crystal	space group	theory	remark	ΔE_mix vs. I4/mmm WGe2 and I4/mmm WAl2 [meV per atom]
WAlGe	I4mm	DFT-LDA	doubtful: it includes the strain energy of another functional's geometry	-94.29